Calculated properties

Within r2SCAN+rVV10, a surface Hf atom (bonded to 6 O; 0.9 Å below the adsorbate-free surface's top heavy atom) beside reacted HCOOH (split into CHO2 (on Hf) and H (on O)) on HfO2(001) (monoclinic, clean surface) (coverage 0.95 per nm²) (remark: the surface is metastable, as it has a lower form; other products may be lower) is found to have a shortest Hf–O bond length of 2.04 Å and a length of the longest hafnium–oxygen bond of 2.23 Å.